DFT results

- monoclinic Sc$_{6}$AsPS$_{4}$ (C2/m, No. 12): r2SCAN formation energy -2.01 eV/atom
- hexagonal KInO$_{2}$ (P6$_{3}$/mmc, No. 194), +2% biaxial strain in the (11-20) plane, other dimensions held: PBEsol calculated band gap 2.00 eV